Simulation summary

rhombohedral CdMg4Te5 (R3m) was studied in PET-MAD-S 1.6 (machine-learned potential), where its shear modulus (Hill average) equals 12.14 GPa, its Young's modulus (Hill average) equals 32.73 GPa, its elastic constant C11 equals 55.61 GPa, its elastic constant C12 equals 27.78 GPa, its elastic constant C13 equals 24.02 GPa and its elastic constant C33 equals 59.83 GPa.
Within GGA-PBEsol, monoclinic Ni3Se4O10Cl2 (C2/m) (remark: not the ground state) is found to have a formation energy of -0.75 eV per atom.
tetragonal Al5Ni4Nb (P4/mmm) was studied in r²SCAN, where its volume equals 12.7 Å³ per atom.
A two-dimensional crystal of hexagonal Ni2PTe2 (P6_3/mmc) (number of layers: 3) was studied in LDA (remark: doubtful), where its work function equals 4.63 eV.
A (11-20) slab of hexagonal YKO2 (P6_3/mmc) (6.9-Å-thick slab) was studied in GGA-PBEsol, where its computed band gap equals 2.20 eV.
Within GGA-PBEsol, a (100) slab of orthorhombic Ti2HfO (Cmmm) (9.2-Å-thick slab) is found to have a density of states within about 0.2 eV of the Fermi level of 0.881 states/eV per atom.
W substituting for Ti in TiNb5 (C2/m) (1 in 4) was studied in GGA-PBEsol, where its substitution energy equals -0.19 eV.
Within HSE06, the (110) surface of KAg3Te2 (C2/m) (8.6 Å film) is found to have an electron affinity of 2.85 eV.
Within HSE06, a neutral Se interstitial (Se_i) in trigonal Cd3Mg3S2Se4 (P3m1) (36-site supercell) is found to have a computed widest gap near the Fermi level of 2.071 eV and a computed gap between filled and empty levels of 2.071 eV.
Within HSEsol+SOC, a (101) slab of tetragonal BiMg8 (I4/mmm) (12.1-Å-thick slab) is found to have a computed band gap of 0.00 eV.
Within GGA-PBEsol, substitutional In on the Zn site (InZn) in tetragonal Zn2Ni3Mn (P4/mmm) (1 out of 8) is found to have a substitution energy of 0.44 eV.
Within LDA, a (10-10) slab of hexagonal Sn3Ni (P6_3/m) (12.2-Å-thick slab) is found to have a work function of 4.47 eV.
H4MnSOCl2 (C2) was studied in rev-vdW-DF2, where its computed band gap equals 1.55 eV.
monoclinic Sn2Tl2Al2La3 (Cm) was studied in optB88-vdW (remark: doubtful: it includes the strain energy of another functional's geometry), where its energy of mixing from La3Tl4Sn2 and La3Al4Sn2 in the C2/m structure equals 43.54 meV/atom.
A neutral Mg vacancy (VMg) in rhombohedral In2MgGeO6 (R3) (40-site supercell) was studied in LDA, where its net spin moment of the cell equals 2 μB and its largest spin moment on one atom equals 0.252 μB.
Within HSE06, substitutional B on the N site (BN) (next to 1 Mo and 5 Ta) in monoclinic MoTa3N4 (P2/m) (1 out of 16) (remark: doubtful: it includes the strain energy of another functional's geometry) is found to have a substitution energy of 1.63 eV.
Within HSE06+D3, rhombohedral SrS2O6 (R3) is found to have a volume of 19.0 Å³ per atom.
Within HSE12s, substitutional P on the Te site (PTe) (site 6 of 7) in trigonal TiZr3SeTe7 (P3m1) (1 out of 21) is found to have a density of states within about 0.4 eV of the Fermi level of 0.189 states/eV per atom.
A (100) slab of orthorhombic In4TlI5 (Immm) (7.2-Å-thick slab) was studied in WC, where its electron affinity equals 3.34 eV.
Within r²SCAN, monoclinic Al2La8Ge (C2/m) is found to have a lattice constant a of 19.18 Å, a lattice constant b of 5.369 Å, a lattice constant c of 6.995 Å, a density of 5.979 g/cm³, a mean distance to the nearest neighbour of 3.185 Å and a β of the conventional cell of 107.3 °.
UNi3Pt2 (Imm2) was studied in HSE06 (remark: doubtful: it includes the strain energy of another functional's geometry), where its energy of mixing from UPt5 and UNi5 in the F-43m structure equals 5.609 meV/atom.
trigonal Bi3Pt2Te (P-3) was studied in GGA-PBEsol, where its density of states within about 0.4 eV of the Fermi level equals 0.461 states/eV per atom.
Within r²SCAN, orthorhombic In2Ca2SrGe (Cmcm) is found to have a volume of 30.5 Å³ per atom.
Within r²SCAN, substitutional In on the Zn site (InZn) in LiNbO3-type TiZnO3 (1 out of 8) is found to have a substitution energy of 1.23 eV.